First-principles data

formula & case & theory & remark & result \\
\hline
P solute at the Σ13 (320)/[001] symmetrical tilt grain boundary of fcc Cu & areal solute density 1/0.69 nm⁻² & r2SCAN meta-GGA & not checked against measurements & free-surface segregation energy from a substitutional site in bulk Cu (negative if bound) (solute left where the cleavage finds it) -1.36 eV \\
formation of Ir(CO)$_{3}$* and CH$_{3}$CHCH$_{2}$* from Ir(CH$_{2}$CHCH$_{2}$)(CO)$_{3}$* and H* on the Si-terminated (011) facet of IrSi (unit cell with b < a < c) & - & rev-vdW-DF2 & a lower path, on which other bonds change too, may exist; a much lower path may exist & C-H distance in the transition state (forming bond) 1.48 Å; magnitude of the transition state's imaginary frequency (rigid slab) 690 cm-1; net Bader charge on the adsorbate in the transition state -0.36 e; zero-point correction to the forward barrier -0.11 eV \\
amorphous multicomponent oxide with In, Ga and Zn cations in a mole ratio of 3:2:1 & O atom (bonded to 4 In; 3.41 Å from the defect) at an O vacancy (charge +2; the missing O was bonded to 4 In; nearest metals In at 2.2 Å, In at 2.4 Å, In at 2.5 Å, In at 2.5 Å and In at 3.0 Å) & r2SCAN meta-GGA & such values missed their lab check; a learned potential made the glass; the sign means little, as η is near 1 & quadrupole coupling C_Q of ¹⁷O -1.87 MHz; field-gradient asymmetry η 0.97 \\
gaseous Hf(GeH3)(NMe2)3⁻ & doublet, anion of: tris(dimethylamido)(germyl)hafnium & ωB97X-D3(BJ) & the ion is at best metastable & Hirshfeld charge on the Hf atom 0.44 e; Hirshfeld charge on the germyl ligand -0.49 e; least positive Hirshfeld charge on one dimethylamido ligand -0.37 e; most positive Hirshfeld charge on one dimethylamido ligand -0.29 e; Hirshfeld spin population on the Hf atom 0.67; Hirshfeld spin population on the germyl ligand 0.13 \\